Relaxed structures from a DFT study of N on C's site at the Si core of the 30° Shockley partial in SiC (F-43m)

They can include metastable forms and reference structures, such as a clean host or a free molecule. Learned potentials proposed many of the starting structures, and made any amorphous part.

The defect in the dipole's cell (C287NSi288, charge +1), relaxed in r2SCAN:
576
Lattice="16.4965 -15.1155 0.7512 15.6266 15.1155 -0.6638 0 0 12.3218" pbc="T T T"
C 9.608 7.231 -0.273
Si 20.338 5.348 -0.166
C 20.322 7.225 -0.172
Si 11.404 7.853 -0.189
Si 22.09 7.861 -0.228
C 11.423 9.752 -0.169
C 16.854 2.197 -0.054
Si 13.272 2.825 -0.091
Si 18.616 2.831 -0.079
C 13.223 4.711 -0.142
C 18.572 4.714 -0.124
Si 15.003 5.337 -0.122
C 14.987 7.225 -0.132
Si 16.767 7.85 -0.128
C 16.771 9.737 -0.103
Si 13.22 10.371 -0.109
Si 18.549 10.361 -0.122
C 18.569 12.247 -0.071
Si 11.667 0.3 0.041
Si 16.935 0.311 0.031
C 13.267 12.269 -0.04
Si 15.07 12.897 -0.018
C 9.974 -0.363 0.115
Si 9.988 -2.252 0.229
Si 20.631 -2.189 0.179
C 22.52 -5.331 0.318
C 24.323 -2.755 0.335
Si 8.252 -4.816 0.366
Si 24.315 -4.683 0.388
C 8.273 -2.996 0.36
C 6.463 -5.392 0.453
Si 4.707 -2.234 0.548
Si 26.148 -2.176 0.649
C 4.734 -0.337 0.658
Si 3.048 0.318 0.744
C 31.681 -0.319 0.843
C 26.313 -0.261 0.947
Si 29.932 0.313 0.904
C 3.234 2.21 0.913
Si 5.058 2.821 0.975
C 5.097 4.714 1.058
C 24.762 2.344 1.245
Si 26.51 2.903 1.161
C 26.553 4.753 1.155
Si 6.904 5.319 1.19
Si 8.708 7.872 1.241
C 7.368 -0.503 1.259
C 8.784 2.145 1.317
C 10.524 4.702 1.328
Si 22.99 5.391 1.288
C 22.984 7.255 1.295
Si 10.565 2.809 1.384
Si 21.269 2.847 1.402
C 15.903 4.711 1.427
C 21.236 4.728 1.365
Si 12.313 5.334 1.381
Si 17.677 5.34 1.417
C 12.304 7.227 1.365
C 17.658 7.223 1.408
Si 14.092 7.852 1.405
Si 19.432 7.85 1.38
C 14.105 9.744 1.431
C 19.431 9.731 1.4
Si 15.893 10.369 1.447
C 23.089 -0.309 1.49
C 14.181 2.195 1.473
C 19.517 2.205 1.466
Si 15.951 2.825 1.474
C 15.933 12.26 1.509
Si 17.721 12.894 1.497
C 12.524 -0.325 1.619
C 17.845 -0.318 1.584
Si 9.001 0.269 1.571
Si 14.279 0.31 1.583
Si 19.598 0.32 1.551
Si 24.723 0.527 1.596
C 14.376 -12.904 1.685
Si 16.184 -12.269 1.668
C 16.227 -10.383 1.73
Si 18.019 -9.754 1.742
Si 16.22 -4.719 1.738
C 16.173 -2.834 1.688
Si 12.609 -2.209 1.706
Si 17.942 -2.203 1.684
Si 12.695 -9.733 1.783
C 12.691 -7.859 1.796
C 18.03 -7.865 1.765
Si 14.466 -7.23 1.766
Si 19.82 -7.238 1.8
C 14.446 -5.349 1.752
C 19.811 -5.347 1.781
Si 10.888 -4.734 1.816
Si 21.597 -4.713 1.83
C 10.855 -2.854 1.78
C 21.557 -2.822 1.764
Si 7.359 -2.304 1.841
Si 23.333 -2.161 1.787
C 23.415 -7.885 1.919
Si 9.134 -7.247 1.896
C 9.125 -5.382 1.909
C 25.22 -5.329 1.964
Si 5.576 -4.763 2.009
C 5.589 -2.893 2.037
Si 27.024 -4.726 2.111
Si 5.797 0.274 2.114
C 27.063 -2.825 2.185
Si 28.885 -2.218 2.264
C 2.188 -0.326 2.277
Si 0.443 0.314 2.328
C 29.032 -0.322 2.418
Si 27.303 0.318 2.509
C 5.987 2.154 2.505
C 27.385 2.222 2.627
Si 25.659 5.384 2.734
Si 7.816 2.744 2.781
Si 23.89 2.95 2.829
C 7.812 4.664 2.766
C 23.879 4.798 2.813
Si 9.606 5.32 2.841
C 9.607 7.229 2.808
C 22.169 2.224 2.939
C 13.219 4.708 2.939
Si 20.341 5.35 2.914
C 14.987 7.225 2.948
C 20.324 7.23 2.908
Si 11.403 7.854 2.891
Si 22.093 7.868 2.853
C 11.419 9.754 2.912
Si 22.221 0.331 3.042
C 11.482 2.184 2.967
C 16.857 2.198 3.025
Si 13.266 2.819 2.991
Si 18.618 2.832 3.001
C 18.575 4.715 2.956
Si 15.002 5.336 2.959
Si 16.769 7.851 2.953
C 16.777 9.741 2.977
Si 13.216 10.37 2.975
Si 18.559 10.366 2.958
C 13.259 12.264 3.046
C 18.6 12.258 3.008
C 15.192 -0.321 3.128
C 20.487 -0.31 3.119
Si 11.584 0.302 3.133
Si 16.944 0.312 3.11
Si 15.059 12.896 3.065
C 17.05 -12.905 3.197
Si 18.854 -12.274 3.211
C 13.511 -2.841 3.245
C 18.854 -2.832 3.249
Si 15.272 -2.205 3.216
C 9.79 -0.344 3.216
Si 13.533 -12.259 3.258
C 13.567 -10.375 3.303
C 18.903 -10.384 3.283
Si 20.702 -9.763 3.338
Si 15.35 -9.745 3.282
C 15.355 -7.861 3.301
Si 11.804 -7.234 3.35
Si 17.137 -7.233 3.302
C 11.786 -5.359 3.34
C 17.12 -5.347 3.288
Si 13.553 -4.722 3.294
Si 18.902 -4.719 3.304
Si 9.944 -2.219 3.314
Si 20.628 -2.195 3.265
C 10.035 -7.872 3.406
C 20.72 -7.865 3.355
Si 22.516 -7.24 3.431
C 22.521 -5.329 3.398
C 24.331 -2.749 3.411
C 6.456 -5.375 3.534
Si 8.218 -4.736 3.453
Si 24.317 -4.679 3.467
C 8.18 -2.819 3.452
Si 4.768 -2.243 3.624
Si 26.177 -2.188 3.732
C 4.946 -0.349 3.715
Si 3.147 0.303 3.807
C 31.655 -0.323 3.931
C 26.421 -0.316 4.046
Si 29.91 0.316 3.991
Si 24.773 0.525 3.959
C 3.256 2.198 3.986
Si 5.072 2.81 4.047
C 5.103 4.708 4.131
Si 26.535 2.905 4.224
C 26.553 4.769 4.249
C 24.784 2.341 4.341
Si 6.906 5.318 4.266
Si 8.707 7.872 4.321
C 8.749 2.126 4.417
C 10.517 4.693 4.411
C 21.236 4.729 4.445
Si 22.991 5.392 4.375
C 12.301 7.223 4.444
C 22.984 7.255 4.375
C 19.515 2.205 4.546
Si 10.551 2.796 4.472
Si 21.268 2.848 4.485
C 15.904 4.711 4.507
Si 12.31 5.329 4.462
Si 17.677 5.339 4.497
C 17.658 7.222 4.488
Si 14.091 7.849 4.485
Si 19.431 7.849 4.461
C 14.106 9.741 4.511
C 19.428 9.728 4.484
Si 15.893 10.368 4.526
C 23.198 -0.272 4.596
Si 14.283 0.309 4.644
Si 19.588 0.32 4.641
C 14.183 2.195 4.551
Si 15.953 2.825 4.553
C 15.935 12.259 4.584
Si 17.724 12.895 4.568
C 12.532 -0.328 4.667
C 17.838 -0.318 4.668
C 14.393 -12.902 4.773
Si 16.181 -12.269 4.753
C 16.228 -10.38 4.811
Si 18.017 -9.75 4.823
C 18.032 -7.86 4.845
Si 14.467 -7.228 4.848
C 14.446 -5.346 4.835
Si 16.22 -4.718 4.821
C 10.856 -2.859 4.835
C 16.172 -2.834 4.771
C 21.574 -2.809 4.844
Si 12.61 -2.212 4.773
Si 17.939 -2.202 4.767
Si 8.928 0.261 4.823
Si 12.696 -9.73 4.863
C 12.693 -7.854 4.88
Si 19.822 -7.234 4.881
C 19.815 -5.341 4.862
Si 10.889 -4.737 4.883
Si 21.604 -4.705 4.91
Si 23.362 -2.142 4.873
C 23.415 -7.886 4.998
Si 9.136 -7.251 4.958
C 9.127 -5.386 4.954
C 25.218 -5.329 5.045
Si 5.573 -4.769 5.101
Si 7.336 -2.298 5.103
Si 27.023 -4.729 5.197
C 5.577 -2.902 5.15
C 27.06 -2.833 5.281
C 2.202 -0.324 5.322
Si 28.878 -2.212 5.351
Si 0.452 0.314 5.384
Si 5.72 0.29 5.368
C 29.006 -0.316 5.519
Si 27.253 0.334 5.605
C 5.953 2.178 5.603
C 7.339 -0.491 5.682
C 27.38 2.229 5.732
C 7.806 4.673 5.848
Si 25.656 5.389 5.812
Si 7.796 2.759 5.872
Si 23.895 2.907 5.896
C 23.883 4.777 5.891
Si 9.604 5.322 5.922
C 9.607 7.23 5.888
Si 22.092 7.859 5.934
C 11.499 2.185 6.045
C 22.163 2.226 6.017
C 13.223 4.711 6.019
C 18.574 4.714 6.038
Si 15.003 5.337 6.04
Si 20.341 5.347 5.995
C 14.986 7.225 6.029
C 20.323 7.224 5.989
Si 16.767 7.85 6.033
Si 11.404 7.853 5.972
C 11.423 9.75 5.993
Si 18.549 10.361 6.039
Si 22.256 0.344 6.104
C 16.856 2.197 6.107
Si 13.272 2.825 6.069
Si 18.619 2.831 6.082
C 16.771 9.737 6.058
Si 13.22 10.369 6.053
C 18.569 12.247 6.09
C 13.268 12.262 6.124
Si 15.069 12.896 6.143
C 15.175 -0.319 6.211
C 20.504 -0.304 6.183
Si 11.667 0.3 6.202
Si 16.935 0.312 6.192
C 17.06 -12.904 6.275
Si 13.53 -12.263 6.336
Si 18.86 -12.275 6.287
C 13.501 -2.836 6.327
C 18.858 -2.83 6.328
Si 15.265 -2.204 6.297
Si 20.632 -2.188 6.34
C 9.974 -0.364 6.276
C 13.569 -10.376 6.384
C 18.906 -10.384 6.358
Si 20.704 -9.767 6.415
Si 15.349 -9.746 6.362
C 15.356 -7.861 6.382
C 20.721 -7.868 6.434
Si 11.799 -7.229 6.43
Si 17.138 -7.232 6.382
C 11.777 -5.351 6.422
C 17.122 -5.346 6.368
Si 13.548 -4.719 6.374
Si 18.903 -4.717 6.384
Si 9.988 -2.253 6.39
C 10.025 -7.855 6.49
Si 22.516 -7.242 6.511
C 22.52 -5.332 6.479
Si 8.253 -4.817 6.527
Si 24.314 -4.683 6.548
C 8.274 -2.997 6.521
C 24.322 -2.759 6.495
C 6.464 -5.393 6.614
Si 4.707 -2.235 6.709
Si 26.148 -2.177 6.813
C 4.734 -0.338 6.82
Si 3.048 0.318 6.905
C 31.683 -0.321 7.005
C 26.304 -0.284 7.116
Si 29.932 0.316 7.055
C 3.233 2.21 7.075
Si 5.058 2.821 7.136
C 5.097 4.714 7.219
Si 26.522 2.896 7.298
C 26.548 4.763 7.331
C 7.368 -0.503 7.421
C 24.756 2.347 7.42
Si 6.904 5.319 7.351
Si 22.994 5.388 7.449
Si 8.708 7.872 7.402
C 8.784 2.145 7.478
Si 10.565 2.809 7.545
C 10.524 4.702 7.489
C 21.238 4.728 7.527
Si 12.313 5.334 7.542
C 12.304 7.226 7.526
C 22.985 7.253 7.457
Si 19.432 7.85 7.54
C 14.181 2.195 7.634
C 19.52 2.205 7.628
Si 15.951 2.826 7.634
Si 21.274 2.846 7.564
C 15.904 4.711 7.588
Si 17.677 5.339 7.578
C 17.658 7.223 7.569
Si 14.092 7.851 7.567
C 14.105 9.744 7.594
C 19.431 9.73 7.56
Si 15.893 10.368 7.609
C 17.846 -0.317 7.744
C 23.088 -0.308 7.652
Si 9 0.269 7.732
Si 14.279 0.31 7.744
Si 19.599 0.32 7.712
C 15.933 12.26 7.671
Si 17.721 12.894 7.658
Si 16.187 -12.27 7.831
C 16.173 -2.833 7.849
Si 17.942 -2.202 7.845
C 12.524 -0.325 7.78
Si 24.726 0.527 7.752
C 14.4 -12.902 7.853
C 16.231 -10.381 7.891
Si 18.02 -9.753 7.903
Si 12.693 -9.732 7.937
C 18.032 -7.863 7.926
Si 14.467 -7.228 7.925
C 14.447 -5.347 7.913
C 19.811 -5.346 7.942
Si 16.221 -4.718 7.899
C 10.855 -2.854 7.942
C 21.557 -2.822 7.925
Si 12.609 -2.209 7.867
Si 23.333 -2.159 7.945
C 12.692 -7.856 7.957
Si 19.821 -7.238 7.961
Si 10.888 -4.734 7.977
Si 21.598 -4.712 7.99
Si 7.359 -2.305 8.002
C 23.415 -7.885 8.08
Si 9.136 -7.249 8.058
C 9.126 -5.383 8.071
C 25.22 -5.329 8.125
Si 5.576 -4.764 8.17
C 5.589 -2.893 8.198
Si 27.025 -4.728 8.272
C 27.066 -2.83 8.349
Si 5.798 0.274 8.275
Si 28.885 -2.219 8.421
C 2.188 -0.326 8.439
Si 0.443 0.314 8.487
C 29.03 -0.321 8.575
Si 27.3 0.319 8.658
C 5.987 2.154 8.666
C 27.383 2.223 8.822
Si 7.816 2.744 8.941
C 7.812 4.664 8.927
Si 25.661 5.382 8.891
Si 23.896 2.948 8.988
C 23.881 4.797 8.98
Si 9.606 5.32 9.002
C 9.608 7.229 8.969
Si 22.093 7.868 9.013
C 11.482 2.184 9.128
C 22.173 2.224 9.108
C 13.219 4.707 9.1
C 18.575 4.715 9.117
Si 15.002 5.336 9.12
Si 20.341 5.35 9.074
C 14.987 7.224 9.109
C 20.324 7.23 9.069
Si 11.403 7.854 9.052
Si 16.769 7.851 9.113
C 16.777 9.741 9.138
C 11.42 9.753 9.074
Si 13.216 10.371 9.136
Si 18.559 10.366 9.118
Si 22.22 0.331 9.202
C 16.857 2.198 9.186
Si 13.265 2.819 9.152
Si 18.619 2.832 9.161
C 13.258 12.27 9.209
C 18.6 12.259 9.169
Si 15.059 12.896 9.225
C 15.192 -0.32 9.289
C 20.486 -0.31 9.28
Si 11.584 0.302 9.294
Si 16.944 0.312 9.271
C 17.052 -12.904 9.364
Si 13.533 -12.258 9.406
Si 18.856 -12.274 9.375
C 18.904 -10.383 9.444
Si 15.35 -9.745 9.439
C 17.121 -5.346 9.448
C 13.511 -2.841 9.406
C 18.854 -2.832 9.41
Si 15.272 -2.205 9.377
Si 20.628 -2.195 9.425
C 9.79 -0.344 9.377
C 13.568 -10.374 9.462
Si 20.703 -9.762 9.5
C 15.355 -7.86 9.462
C 20.721 -7.865 9.516
Si 11.804 -7.234 9.509
Si 17.137 -7.233 9.462
C 11.786 -5.359 9.502
Si 13.553 -4.722 9.454
Si 18.902 -4.719 9.465
Si 9.944 -2.219 9.475
C 10.036 -7.872 9.574
Si 22.517 -7.239 9.592
C 22.522 -5.328 9.559
Si 8.218 -4.736 9.614
Si 24.318 -4.679 9.627
C 8.18 -2.819 9.613
C 24.333 -2.745 9.572
C 6.456 -5.375 9.695
Si 4.768 -2.243 9.785
Si 26.178 -2.19 9.89
C 4.946 -0.349 9.876
Si 3.147 0.303 9.968
C 31.652 -0.32 10.092
Si 29.909 0.315 10.141
Si 24.767 0.522 10.117
C 3.258 2.198 10.149
C 26.423 -0.304 10.209
Si 5.073 2.81 10.209
C 5.103 4.709 10.292
Si 26.531 2.907 10.365
C 26.56 4.755 10.422
Si 6.906 5.318 10.427
C 24.801 2.335 10.52
Si 22.989 5.393 10.534
C 22.983 7.256 10.537
Si 8.708 7.872 10.482
C 8.75 2.127 10.577
Si 10.552 2.796 10.632
Si 21.266 2.848 10.646
C 10.517 4.693 10.572
C 21.234 4.729 10.607
Si 12.31 5.329 10.623
C 12.302 7.223 10.605
C 17.657 7.222 10.649
Si 14.092 7.849 10.646
Si 19.431 7.849 10.621
C 19.428 9.728 10.644
C 14.183 2.195 10.711
C 19.514 2.205 10.707
Si 15.952 2.825 10.713
C 15.904 4.711 10.668
Si 17.677 5.339 10.657
C 14.106 9.742 10.672
Si 15.894 10.368 10.687
C 15.935 12.261 10.744
Si 17.724 12.895 10.729
C 12.532 -0.328 10.828
C 17.837 -0.318 10.829
C 23.197 -0.272 10.759
Si 14.283 0.309 10.805
Si 19.587 0.32 10.802
C 14.376 -12.902 10.938
Si 16.182 -12.267 10.915
C 16.171 -2.834 10.932
Si 12.609 -2.212 10.934
Si 17.939 -2.203 10.927
C 16.226 -10.38 10.972
Si 12.698 -9.729 11.015
Si 18.018 -9.75 10.984
C 12.692 -7.857 11.041
C 18.031 -7.861 11.006
Si 14.467 -7.229 11.007
Si 19.822 -7.234 11.042
C 14.446 -5.348 10.996
C 19.815 -5.341 11.023
Si 10.889 -4.737 11.044
Si 16.22 -4.719 10.981
C 10.856 -2.859 10.997
C 21.574 -2.808 11.005
Si 23.361 -2.141 11.035
Si 8.928 0.261 10.984
Si 9.134 -7.249 11.118
C 9.126 -5.385 11.116
Si 21.604 -4.705 11.071
C 23.416 -7.885 11.159
C 25.219 -5.328 11.206
Si 5.573 -4.769 11.262
C 5.577 -2.902 11.311
Si 7.337 -2.297 11.263
Si 27.023 -4.73 11.358
C 27.06 -2.829 11.441
Si 28.874 -2.211 11.511
C 2.2 -0.323 11.483
Si 0.452 0.315 11.544
Si 5.72 0.291 11.529
C 28.998 -0.29 11.682
C 7.34 -0.49 11.843
Si 27.247 0.307 11.76
C 5.954 2.178 11.765
N 27.376 2.234 11.877
Si 7.797 2.759 12.033
C 7.807 4.673 12.009
Si 25.65 5.391 11.971
Si 23.888 2.912 12.056
C 23.88 4.778 12.051
Si 9.604 5.322 12.083
C 11.499 2.185 12.206
C 22.162 2.226 12.179
C 20.503 -0.304 12.344
Si 22.254 0.343 12.265
C 17.057 -12.904 12.436
Si 18.861 -12.275 12.448
C 15.174 -0.32 12.372
Si 13.549 -12.259 12.493
C 13.554 -10.389 12.544
C 18.905 -10.384 12.519
Si 15.35 -9.751 12.522
C 15.351 -7.866 12.543
Si 17.137 -7.235 12.543
C 17.121 -5.348 12.529
Si 13.547 -4.719 12.535
Si 18.903 -4.718 12.545
C 13.501 -2.837 12.487
C 18.857 -2.831 12.489
Si 15.265 -2.204 12.458
Si 20.705 -9.767 12.576
C 20.721 -7.868 12.595
Si 11.798 -7.23 12.591
C 11.777 -5.353 12.583
C 10.025 -7.857 12.651
Si 22.516 -7.242 12.672
